Calculated properties

DFT-PBE run on OSTa (space group Cmmm, No. 65), under 8 GPa finished: mean atomic volume = 15 Å³/atom
DFT (LDA) run on CdGe2O7Sn (space group C2, No. 5), -2.4% biaxial strain parallel to (001) finished: calculated minimum direct energy gap = 2.014 eV
DFT-r2SCAN run on Si13Sn (space group R3, No. 146), same cell size and shape as GeSi13 finished: mean nearest-neighbor separation = 2.342 Å, average Sn-site bond length (4 nearest neighbors) = 2.538 Å
PET-OMat-S (machine-learned potential) run on ordered Sn1.5Ge0.5C (space group P63mc, No. 186) finished: single-crystal elastic constant C44 = 35.85 GPa, Poisson's ratio νH in the Hill approximation = 0.296, hardness (Vickers, empirical estimate) = 5.330 GPa, aggregate compressional wave velocity VP = 4.442 km s⁻¹, transverse elastic wave velocity in the polycrystal = 2.392 km s⁻¹, Debye temperature from elastic constants = 291.4 K
DFT-PBEsol run on CdZnSSe (space group Pmm2) finished: ΔHf = -0.7 eV atom⁻¹
rVV10 run on Mo2NbS10Sn2 (space group P-3m1, No. 164) finished: calculated E_gap = 0.0 eV
DFT-PBEsol run on CoMn (space group R-3m, No. 166), under +3.6% shear between [11-20] and [0001] (remark: doubtful) finished: total magnetic moment per atom = 0.0 Bohr magnetons per atom
HSE06@PBE run on KAuO2 (space group Cmcm) finished: calculated E_gap = 3.2 eV